Computed values

- pristine (-111) facet of m-HfO2, N atom (in C6H18N3Zr; bonded to 2 C and Zr) of the adsorbed product of the step Zr(NMe2)4 → Zr(NMe2)3* + NMe2*, coverage 0.76 per nm²: PBEsol ΔSCF on r2SCAN+rVV10 geometries (remark: its lab check passed, but had no case like this; the product may have lower forms) N 1s core ionization energy (relative to the vacuum level of the surface with no adsorbate, calibrated using one experimental peak) 403.23 eV
- amorphous SiO2 slab bearing 4.1 OH per square nanometer of surface, band of the O-H stretch of OH bonded to Si (2 modes per cell) at the reacting site before the step O-H* + SiMe3(OEt) → O-SiMe2(OEt)* + CH4, 1.5 nm² cell: PBEsol (remark: one small patch, and a learned potential made the glass) average bond length for the stretching mode 0.970 Å